DFT results

With DD-r2SCAN, we obtain for a Pd(Hf) center in monoclinic hafnium(IV) oxide (M_tot = 0 μ_B at q = 0, M_tot = 1 μ_B at q = -1) (remark: such values missed their lab check) an emission FWHM at 0 K for electron capture in charge state 0 of 0.61 eV.